Simulation summary

We ran rev-vdW-DF2//r2SCAN+rVV10 on the reaction [C4H9S]* + CoCp2 → C5H5* + [C4H9S]Co(C5H5) (CoCp2 = bis(cyclopentadienyl)cobalt) at a full inhibitor layer of butanethiol (bound by BuSH → C4H9S* + ½ H2; 6.1 per nm²), less one molecule per cell, on bare Cu(111) surface (in-plane cell area 1.48 nm²) (remark: not checked against measurements; the separated products may be too high) and found that its energy of the separated products relative to the separated reactants is 2.63 eV. When a full inhibitor layer of octylphosphonic acid (bound by OctPO3H2 + OH* → PC8H18O3* + H2O) on non-crystalline SiO2 with 4.1 surface OH groups per square nanometer (inhibitor coverage 4.1 nm⁻² (molecules), 1.45 nm² cell) is calculated with HSE06-D3(BJ)//r2SCAN+rVV10 (remark: r2SCAN+rVV10 missed its lab check on layers' densities and losses; one patch of a glass that a learned potential made; the slab has a lower form), the layer-averaged reaction energy per molecule is -0.93 eV and the ΔEr of re-attaching the weakest-held molecule is -0.86 eV. When interstitial O in amorphous Ga-Zn oxide (Ga:Zn = 2:1) (at a site where it rests at charge 0 as a peroxide ion, with O bonded to Ga at 1.90 Å, Zn at 2.15 Å, Zn at 2.31 Å, and O bonded to Zn at 2.01 Å, Zn at 2.04 Å) is calculated with DFT (r2SCAN) (remark: a learned potential made the glass; not checked against measurements, and a related check on crystals missed; a single hole may be bound too weakly; one site in one model), the effective U parameter (correlation energy) is 0.21 eV. We ran optB88-vdW//rev-vdW-DF2 on the reaction of adsorbed MoH with adsorbed H to give adsorbed Mo and adsorbed H2 on the (110) surface of molybdenum (remark: the same calculation in rev-vdW-DF2 missed its lab check; only an estimate, as no saddle converged) and found that its transition-state energy relative to the separately adsorbed reactants is 0.99 eV.